Calculated properties

Within PET-OMat-S (machine-learned potential), a sheet of ordered MoSe<sub>0.5</sub>Te<sub>1.5</sub> in No. 12 (1 monolayer) (remark: doubtful: it includes the strain energy of another functional's geometry) is found to have a ΔE<sub>f</sub> of -0.37 eV per atom.
Within BLYP, Li<sub>2</sub>BaMg<sub>2</sub>Si<sub>2</sub> in No. 166 (remark: doubtful: it includes the strain energy of another functional's geometry) is found to have a ΔE<sub>f</sub> of -0.39 eV per atom.
Within PBEsol, TlP5 in Pmc21 is found to have a ΔE<sub>f</sub> of -0.02 eV per atom.
Within SevenNet-0 (machine-learned potential), Hf2VC3 in I4/mmm is found to have a ΔE<sub>f</sub> of -0.67 eV per atom.
Zn<sub>3</sub>CdTa<sub>2</sub>N<sub>6</sub> in No. 5 was studied in PET-OMAD-S (machine-learned potential), where its ΔE<sub>f</sub> equals -0.43 eV per atom.
Within vdW-DF2, KNaPtAs<sub>2</sub> in No. 63 is found to have a ΔE<sub>f</sub> of -0.56 eV per atom.
Within PBEsol, Mn4Ru8Sb3As in Pm-3m is found to have a ΔE<sub>f</sub> of -0.08 eV per atom.
Y3UBi4 in Pm-3m was studied in PBEsol, where its ΔE<sub>f</sub> equals -0.62 eV per atom.
Within PET-MAD-S 1.6 (machine-learned potential), a sheet of Bi<sub>2</sub>In<sub>3</sub>SbTe<sub>9</sub> in No. 8 (1 monolayer) (remark: doubtful: it includes the strain energy of another functional's geometry) is found to have a ΔE<sub>f</sub> of -0.30 eV per atom.
Cs<sub>3</sub>RbNa<sub>2</sub>As<sub>2</sub> in No. 156 was studied in r2SCAN, where its ΔE<sub>f</sub> equals -0.47 eV per atom.
Within PBEsol, Ba3WO6 in C2/m is found to have a ΔE<sub>f</sub> of -2.75 eV per atom.
Zn<sub>2</sub>Cd<sub>4</sub>S<sub>5</sub>Se in No. 1 was studied in r2SCAN, where its ΔE<sub>f</sub> equals -0.86 eV per atom.
Within rev-vdW-DF2, ordered In<sub>0.5</sub>Ga<sub>2.5</sub>S<sub>4</sub> in No. 10 is found to have a ΔE<sub>f</sub> of -0.64 eV per atom.
Within r2SCAN+rVV10, Re1 Se8 Sn3 in #8 (remark: doubtful: it includes the strain energy of another functional's geometry) is found to have a ΔE<sub>f</sub> of -0.18 eV per atom.
Rb<sub>2</sub>CuAuBr<sub>6</sub> in No. 139 was studied in r2SCAN, where its ΔE<sub>f</sub> equals -1.15 eV per atom.
Within MS0, B19 TiPt (remark: doubtful: it includes the strain energy of another functional's geometry) is found to have a ΔE<sub>f</sub> of -1.08 eV per atom.